DFT results

Within SevenNet-0 (machine-learned potential), Ru4SbY3 (space group R-3m) is found to have a shear modulus (VRH average) of 32.57 GPa, a Young's modulus E in the Hill approximation of 90.24 GPa, a C11 of 177.8 GPa, a C12 of 116.4 GPa, a C13 of 105.4 GPa and a C33 of 172.2 GPa.

Within MACE-MPA-0 (machine-learned potential), PbCdSe2 (space group P3m1) is found to have a volume per atom of 35.0 A^3/atom.

C10H8I2N2Pt (space group C2/c) (pressurized to 2 GPa) was studied in r2SCAN+D3(BJ) (remark: doubtful), where its CBM effective mass equals 2.51 mₑ.

CsLaOTe (space group R3m) was studied in DFT (PBEsol), where its volume per atom equals 29.1 A^3/atom.

Ag2Co2Ir3 (space group Cm) (biaxial ε∥ = +0.8%, (001) plane) was studied in HISS, where its magnetic moment per atom equals 0.88 μ_B/atom.

ZrSe2 (space group R-3m) was studied in r2SCAN+rVV10, where its volume per atom equals 26.4 A^3/atom.

ytterbium monoselenide (YbSe) (space group Pm-3m) (with the lattice vectors of PuSe) was studied in optB86b-vdW (remark: 4f levels left out), where its calculated electronic band gap equals 0.36 eV. Experimentally, unstrained YbSe (Fm-3m) has an optical gap of 1.5 eV (optical absorption).

Nb2Te6W (space group C2/m) was studied in rev-vdW-DF2, where its formation energy from the elements equals -0.29 eV per atom.